Computed values

compound, symmetry, case, theory, result
Cd₂AuAlS₄, "I4̄2m, no. 121", (102) slab, r2SCAN, surface energy γ 0.40 J/m2
TaPd₂, "Cmcm, no. 63", (010) slab, r2SCAN, workfunction 4.86 eV